HSE06 gives the zinc–vacancy complex (Zn_Ga–V_Ga) in α-gallium mononitride (net spin 2 μB at charge 0 and 3 μB at charge -1, in a metastable form at charge 0) (remark: the same atoms are lower as another defect; may be a broken-symmetry spin state; the spin is unsure; the carrier's state changes on the way, so the curve is extrapolated; the carrier changes its orbital on the way; such barriers missed their lab check, and real ones can be far lower) a non-radiative electron-capture barrier by Marcus theory, starting from charge state 0 of 1.48 eV.
DD-r2SCAN gives Ni on Ti's site in tetragonal SrTiO3 (I4/mcm) (net spin 0 μB at charge 0 and 1 μB at charge -1) (remark: one charge is never the lowest (negative U); depends on the cell's size; may include a distortion of the host itself; such barriers missed their lab check, and real ones can be far lower) a non-radiative electron-capture barrier by Marcus theory, starting from charge state 0 of 0.46 eV, a hole capture barrier E_b (classical, CCD, initial charge state q = -1) of 0.00 eV and a ΔE_b for h⁺ capture (Marcus), initial charge state -1 of 0.01 eV.
DD-r2SCAN predicts that the titanium–lithium complex (Ti_Hf–Li_i) in monoclinic hafnium(IV) oxide (net spin 1 μB at charge 0 and 2 μB at charge -1) (remark: such barriers missed their lab check, and real ones can be far lower) has a non-radiative electron-capture barrier by Marcus theory, starting from charge state 0 of 0.03 eV.
HISS predicts that a beryllium-on-gallium substitution (Be_Ga) in β-gallium sesquioxide (on the Ga site with 4 O neighbours at a mean 1.84 Å, net spin 2 μB at charge +1 and 1 μB at charge 0) (remark: the same atoms are lower as another defect; such barriers missed their lab check, and real ones can be far lower) has a non-radiative electron-capture barrier by Marcus theory, starting from charge state +1 of 1.23 eV.
DD-r2SCAN predicts that the bismuth–carbon complex (Bi_Si–C_Si) in diamond cubic elemental silicon (net spin 0 μB at charge +1 and 1 μB at charge 0) (remark: such barriers missed their lab check, and real ones can be far lower) has a non-radiative electron-capture barrier by Marcus theory, starting from charge state +1 of 0.04 eV and a ΔE_b for h⁺ capture (Marcus), initial charge state 0 of 0.16 eV.
HSE06 predicts that a niobium-on-magnesium substitution (Nb_Mg) in magnesium monoxide (Fm-3m) (net spin 1 μB at charge +2 and 2 μB at charge +1) (remark: the carrier changes its orbital on the way; such barriers missed their lab check, and real ones can be far lower) has a non-radiative electron-capture barrier by Marcus theory, starting from charge state +2 of 0.52 eV and a ΔE_b for h⁺ capture (Marcus), initial charge state +1 of 1.09 eV.
HSE06 predicts that a vanadium-on-titanium substitution in anatase titanium(IV) oxide (net spin 0 μB at charge +1 and 1 μB at charge 0) (remark: the carrier changes its orbital on the way; such barriers missed their lab check, and real ones can be far lower) has a non-radiative electron-capture barrier by Marcus theory, starting from charge state +1 of 0.08 eV.
HISS predicts that the gallium–hydrogen complex (Ga_Si–H_i) in zinc-blende Si0.5Ge0.5 (F-43m) (an ordered alloy, net spin 1 μB at charge -1 and 0 μB at charge -2, in a metastable form at charge -1) (remark: one charge is never the lowest (negative U); the pair isn't bound at some charges; other motions may carry the capture; such barriers missed their lab check, and real ones can be far lower) has a ΔE_b for h⁺ capture (Marcus), initial charge state -2 of 0.25 eV.
DD-r2SCAN predicts that C on O's site in hexagonal La2O3 (P-3m1) (net spin 0 μB at charge +6 and 1 μB at charge +5, in a metastable form at charge +6) (remark: one charge is never the lowest (negative U); an unsure charge correction; other motions may carry the capture; such barriers missed their lab check, and real ones can be far lower) has a non-radiative electron-capture barrier by Marcus theory, starting from charge state +6 of 0.09 eV.
HSE06 predicts that the boron–oxygen complex (B_Si–O_N) in beta-trisilicon tetranitride (P63/m) (on the N site with 3 Si neighbours at a mean 1.73 Å, net spin 0 μB at charge 0 and 1 μB at charge -1) (remark: one charge is never the lowest (negative U); from an extrapolated curve; such barriers missed their lab check, and real ones can be far lower) has a non-radiative electron-capture barrier by Marcus theory, starting from charge state 0 of 0.21 eV.
HSE06 gives the magnesium–phosphorus complex (Mg_Si–P_C) in 4H-carborundum (P63mc) (on the quasi-cubic site of C and the quasi-cubic site of Si, net spin 2 μB at charge +1 and 1 μB at charge 0) (remark: the spin is unsure; such barriers missed their lab check, and real ones can be far lower) a ΔE_b for h⁺ capture (Marcus), initial charge state 0 of 0.00 eV.
r2SCAN predicts that a nitrogen-on-oxygen substitution (N_O) in monoclinic zirconium(IV) oxide (P21/c) (on the O site with 3 Zr neighbours at a mean 2.09 Å, net spin 1 μB at charge +4 and 0 μB at charge +3, in a metastable form at charge +4) (remark: it has rearranged away from the named sites; one charge is never the lowest (negative U); the spin is unsure; from an extrapolated curve; such barriers missed their lab check, and real ones can be far lower) has a non-radiative electron-capture barrier by Marcus theory, starting from charge state +4 of 1.07 eV.
DD-r2SCAN predicts that a lanthanum-on-aluminum substitution (La_Al) in corundum (aluminum(III) oxide) (net spin 1 μB at charge +1 and 0 μB at charge 0) (remark: the carrier changes its orbital on the way; such barriers missed their lab check, and real ones can be far lower) has a ΔE_b for h⁺ capture (Marcus), initial charge state 0 of 0.00 eV.
DD-r2SCAN predicts that F on As's site in zinc-blende GaAs (F-43m) (net spin 1 μB at charge +1 and 0 μB at charge 0) (remark: one charge is never the lowest (negative U); it has rearranged away from the named sites; one vibration describes it poorly; from an extrapolated curve; such barriers missed their lab check, and real ones can be far lower) has a non-radiative electron-capture barrier by Marcus theory, starting from charge state +1 of 0.02 eV and a ΔE_b for h⁺ capture (Marcus), initial charge state 0 of 0.06 eV.
r2SCAN gives Te on O's site in bixbyite In2O3 (Ia-3) (net spin 1 μB at charge +1 and 0 μB at charge 0) (remark: one charge is never the lowest (negative U); from an extrapolated curve; such barriers missed their lab check, and real ones can be far lower) a non-radiative electron-capture barrier by Marcus theory, starting from charge state +1 of 0.11 eV.
DD-r2SCAN gives the phosphorus–hydrogen complex (P_Si–H_i) in alpha-quartz silicon(IV) oxide (P3221) (net spin 1 μB at charge +1 and 0 μB at charge 0, in a metastable form at charge +1) (remark: one charge is never the lowest (negative U); other motions may carry the capture; one vibration describes it poorly; such barriers missed their lab check, and real ones can be far lower) a non-radiative electron-capture barrier by Marcus theory, starting from charge state +1 of 0.48 eV.